Computed values

[rev-vdW-DF2] the reaction HCOOH* → HCOO* + H* on Mo(110) precovered with 3.6 PF3 per nm², 1.12 nm² cell (remark: not checked against measurements): reaction energy with each species adsorbed separately = -1.10 eV
[G0W0@ωB97X-D3(BJ)//ωB97X-D3(BJ)] gaseous Mo(CO)5(PMe3), name: pentacarbonyl(trimethylphosphine)molybdenum (remark: not checked against measurements): ionization energy of occupied level 19, counted from the highest, degenerate levels grouped = 23.0 eV, ionization energy of occupied level 20, counted from the highest, degenerate levels grouped = 24.9 eV, ionization energy of occupied level 21, counted from the highest, degenerate levels grouped = 34.1 eV
[r²SCAN with HSE06 band edges] ferroelectric SrBi2Ta2O9, Ag dopant on a Bi site, in the growth that favours it most, with chemical potentials relative to the elements of 0 eV for Ag and -1.73 eV for Bi (remark: not checked against measurements): defect formation energy at the valence band maximum (q = -2) = 5.60 eV, formation energy with the Fermi level at midgap = 1.83 eV
[r²SCAN-D4/SMD//B3LYP-D4] NH3-promoted hydrolytic scission of the Si-O bond in Si(OH)3-OGe(OH)3, modelling oxidized SiGe, in aqueous solution, 3 further explicit waters, etchant at 1 mol/L, associative path (remark: this method missed its lab check; the change with temperature is unreliable): log10 of the Eyring rate constant per bond (s⁻¹) at 80 °C and 1 M etchant = 4.1
[PBEsol ΔSCF on HSE06 geometries] amorphous Al2O3 on amorphous SiO2, Al atom (bonded to 4 O at 1.75 to 1.94 Å and 1 Al at 2.67 Å; 2.7 Å from the defect's centre; 5.3 Å into the amorphous Al2O3 from the interface) at an O vacancy (charge -2; 5.2 Å into the amorphous Al2O3 from the interface) in a stack (remark: atoms' shifts narrowly missed their lab check; one small model of the interface; the frozen core made Al's shifts 12% off in test molecules): aluminum 2p binding energy minus its average over the interior of the amorphous Al2O3 lacking the defect = -1.48 eV, initial-state Al 2p CLS vs. the mean line of the defect-free a-Al2O3 interior = -0.82 eV, ΔBE(Al 2p), final-state component, w.r.t. avg. BE inside defect-free a-Al2O3 = -0.66 eV
[optB88-vdW//rev-vdW-DF2] TiBr4(ads) → TiBr3(ads) + Br(ads) on C54 TiSi2(111) (Si termination, CH3 precoverage 8.8 nm⁻²), 1.36 nm² cell (remark: the same calculation in rev-vdW-DF2 missed its lab check on clean surfaces' barriers; the surface itself rearranges; the layer rearranges into a higher form than its reference, and a lower one may exist; may include a further rebuilding of the surface; it binds differently on the clean surface): ETS(covered) − ETS(clean), both relative to the gas phase = 1.63 eV
[RPBE//r²SCAN+rVV10] α-quartz SiO2(0001) with 9.7 Q2 silanols (OH groups) per nm², etch step (*O)SiF3 + HF(g) + HF(g) → *OH + HF(g) + SiF4(g) (HF breaking the last Si-O back bond, with a second HF as the proton's relay; once the site has reacted with 1 HF), 1.44 nm² cell (remark: not checked against measurements; other bonds change too): ΔEr from isolated reactants to desorbed products = -1.08 eV, energy change from the separated reactants to the products as adsorbed, desorption not included = -0.05 eV, E_des,total (both gaseous products) = -1.03 eV
[harmonic transition-state theory on r²SCAN+rVV10//rev-vdW-DF2] decomposition of surface-bound CH3CH2CH2CH3 to surface-bound CH3CH2CH2CH2 and hydrogen adatom on Ir(100) (remark: the same calculation in rev-vdW-DF2 missed its lab check on barriers): 200 °C forward rate constant, log10(k/s⁻¹) = 9.7, 300 °C forward rate constant, log10(k/s⁻¹) = 10.2, 400 °C forward rate constant, log10(k/s⁻¹) = 10.5, log10 of the backward rate constant in site⁻¹ s⁻¹ at 300 °C and unit coverages = 5.5, log10 of the reactive sticking coefficient at 300 °C = -0.1
[DD-RSH-CAM] B1 PbS, Pd interstitial: nearest-neighbor Pd-S distance (charge state 0) = 2.31 Å
[RPBE//r²SCAN+rVV10] β-Si3N4(0001) with F and NH coverages of 6.0 and 6.0 nm⁻², respectively, reaction Si* + F* + Hacnac(g) → Si(acnac)* + HF(g) (acnac = 4-iminopent-2-en-2-olate) at a top Si atom (originally bonded to 3 N and 1 F), 1.50 nm² cell (remark: not checked against measurements): ΔE of ligand uptake = 1.66 eV
[LAK on r²SCAN geometries] InGaZnO4 (R3m) with Sb on 25% of the Zn sites (3.1×10²¹ cm⁻³), crystal with Ga and Zn in separate layers, periodic array of neutral dopants, at the undoped r2SCAN lattice, site symmetry 1, no spin-orbit coupling (remark: not checked against measurements; the host is distorted throughout the cell; another form is close in energy, and other methods may prefer it): EF − EC (undoped host with the same number of electrons in jellium) = 1.961 eV
[PBEsol on r²SCAN geometries] RhAl (Pm-3m), Ni migration by the vacancy mechanism, on Rh's site, paired with a vacancy of Rh (remark: the same calculation in r2SCAN missed its lab check; an upper bound): extrinsic diffusion activation energy (fixed vacancy concentration) = 3.39 eV
[PBEsol on r²SCAN geometries] TaN (P-62m), interstitial Ni (Ni_i) diffusion (remark: not checked against measurements): energy barrier for migration parallel to [001] = 1.70 eV, Em (3D) = 2.85 eV
[HSE06 on r²SCAN geometries (VASP)] InP (F-43m), lithium interstitial at an intrinsic-type stacking fault with (111) fault plane, charge +1, relative to its lowest site in the bulk on the polar fault's lower-energy side (remark: not checked against measurements; uncertain by about 0.005 eV from the potential step across the fault): E_site (2.1 Å from the fault midplane toward the cation face, neighbors: 3 P) = 0.199 eV, E_site (5.6 Å from the fault midplane toward the cation face, neighbors: 4 P) = -0.003 eV
[DFT-r2SCAN] MgZnO2:Sb (Pmc2₁, No. 26) with Sb substituting for 3.12% of the Zn (6.6×10²⁰ cm⁻³), ordered alloy, periodic array of neutral dopants, at the undoped r2SCAN lattice, site symmetry m, no spin-orbit coupling (remark: not checked against measurements; another form is close in energy, and other methods may prefer it): height of the Fermi level above the conduction band bottom for rigid-band doping of the pure crystal to the same free-electron density = 0.752 eV, rigid-band DOS at EF of the host at the same n-type carrier concentration = 1.6e+21 per eV per cm³
[r²SCAN+rVV10//rev-vdW-DF2] Zr(CH3O)(MeCp)2 adsorbed on Si-terminated ZrSi2(021) (axes c < a < b) (remark: the same calculation in rev-vdW-DF2 missed its lab check): E_form using solid Zr and CH4, H2O and H2 gases as references = 10.31 eV
[DFT-r2SCAN] P on Si's site near the interface of Si4O5N2 on Si(001), 1.6 Å into the amorphous Si4O5N2 from interface 2, at a site bonded to 1 N + 3 O, Fermi level at the VBM of Si, against black P and Si (remark: one site in one model; includes a wider rearrangement of the stack; not checked against measurements): formation energy of the 0 charge state = 3.74 eV, formation energy of the -1 charge state = 4.82 eV
[RPBE//r²SCAN+rVV10] partially F-substituted Si(100)-(2×1):Br (one Br per dimer atom, 1.7 Br nm⁻² exchanged for F), reaction Br(surface) + HF(g) → F(surface) + HBr(g), 1.18 nm² cell (remark: r2SCAN+rVV10 missed its lab check on metals): avg. reaction energy, zero to current coverage = -0.38 eV, average reaction energy from 0.8 per nm² to this coverage = -0.37 eV
[RPBE on r²SCAN geometries] Mo2C (Pbcn), vacancy-assisted Be migration, on Mo's site, paired with a vacancy of Mo, axes a < c < b (remark: not checked against measurements): solute–vacancy binding energy (positive = attractive) = 0.28 eV
[DFT-r2SCAN] amorphous In-Ga-Zn oxide (In:Ga:Zn = 3:1:1), O atom (bonded to 2 In and 1 Ga; 3.35 Å from the defect) at interstitial H (charge +1; as a hydroxyl; nearest metals In at 2.6 Å, Ga at 2.7 Å, In at 2.7 Å, In at 2.8 Å and In at 2.8 Å) (remark: not checked against measurements; a learned potential made the glass; without the cell's charged background, about 0.2 eV higher per unit of positive charge; with the core hole its sign may differ): initial-state oxygen 1s core-electron binding energy minus its mean value in the film without defects = -0.09 eV, O 1s binding energy shift without final-state effects, relative to the same atom in the absence of the defect = 0.03 eV
[transition-state theory on RPBE//r²SCAN+rVV10] H-covered InN(0001), reaction N2H4(g) + H* → N2H3* + H2(g) (exchange with a surface group; the molecule's H atom bonds to the surface group's H atom, and the rest of the molecule stays on the surface) at a surface In atom, H on three top atoms in four, 1.30 nm² cell (remark: not checked against measurements; other bonds change too): log10 of the rate constant in s⁻¹ from the adsorbed state at 400 °C = 7.9, log10 of the rate constant in s⁻¹ from the adsorbed state at 550 °C = 8.9, log10 of the rate constant in s⁻¹ from the adsorbed state at 700 °C = 9.6
[rev-vdW-DF2//r²SCAN+rVV10] adsorbate-free Au(111), reaction SiH4 → SiH3* + H* (dissociative adsorption), 1.16 nm² cell (remark: r2SCAN+rVV10 missed its lab check on barriers): energy barrier measured from the adsorbed state = 0.51 eV, apparent barrier referenced to separated reactants = 0.28 eV, reverse barrier = 0.43 eV, effective energy barrier (largest climb from any state to any later state on the path) = 0.51 eV
[DFT-HSE06] A-type La2O3, Fe dopant on a La site, net spin 6 μB at charge +3 and 7 μB at charge +2, in a metastable form at charge +3 (remark: the same atoms are lower as another defect; may be a broken-symmetry spin state; the host also self-traps holes; such energies were too low in their lab check): E_abs for hole photoemission to the valence band from q = +3 (vertical) = 1.54 eV
[r²SCAN on r²SCAN+rVV10 geometries] slab model of the orthorhombic Pca21 Hf0.5Zr0.5O2 (100) surface (free-standing, 6 cation layers), polar axis c, Hf and Zr in alternate planes, 1×2 cell, bare, doped with 1 La for Hf and 1 F for O per 51 Å² cell, dopants in the second cation layer at the face with the lower vacuum level before doping (remark: not checked against measurements): La doping energy relative to hexagonal La2O3 and HF as reactants and monoclinic HfO2 and H2O as products = -0.662 eV per La, change in vacuum level difference upon doping (initially higher-E_vac face minus initially lower-E_vac face) = -0.60 eV